Computed values

| Compound | Symmetry | System | Method | Average DOS within approximately ±0.4 eV of the Fermi level [states/eV per atom] | Spin polarization ratio near the Fermi energy [%] | Maximum spin magnetic moment on a single atom [μ_B] |
|---|---|---|---|---|---|---|
| B₂CoFe | Pmma | m/n superlattice, m = 1, n = 1 | rev-vdW-DF2 | 0.683 | -24.11 | 0.874 |